formula; space group; case; functional; remark; result; experiment
CaSe2; Pa-3; -; r²SCAN+rVV10; -; "volumetric mass density 3.93 g/cc; atomization energy per atom 4.00 eV/atom"; -
orthorhombic perovskite lead zirconium oxide; Pbam; -; DFT-HSE06; -; "computed smallest direct gap 3.85 eV; computed SOC-corrected band gap 3.56 eV"; -
vanadium dioxyfluoride; P2/c; -; r²SCAN+rVV10; -; ΔHf -2.6 eV/atom; -
BaSiH4; Pnma; -; DFT-r2SCAN; -; magnetic moment 0.0 μ_B/atom; -
Nb2Fe2CoSi(130) surface; Cmcm; -; DFT-r2SCAN; -; surface energy per unit area 2.5 J/m2; -
GaAl2Si2As3; Pmn21; -; DFT-HSE06; -; computed band-gap energy 1.6 eV; -
CoTa2F12·2H2O; P-1; -; r²SCAN+rVV10; -; ΔHf -2.7 eV/atom; -
Mg3AsN; P6_3/mmc; neutral N vacancy (VN); DFT-r2SCAN; -; vacancy-induced change in total magnetic moment 0.99 μB; -
FeGa; Pmna; -; DFT-r2SCAN; -; "modulus of elasticity in shear 55 GPa; tensile modulus 145 GPa"; -
magnesium ferrite; R-3m; -; r²SCAN+U; -; "volumetric mass density 4.21 g/cc; energy above the convex hull of competing phases 115 meV/atom"; MgFe2O4 (cubic, Fd-3m): density = 4.52 g/cm³
Dy2Mo3O12; P-42_1m; -; DFT-HSE06; 4f levels left out; computed smallest direct gap 5.04 eV; -
NbSb3O8; P-1; -; DFT-PBEsol; -; cell volume per atom 13 Å³ per atom; -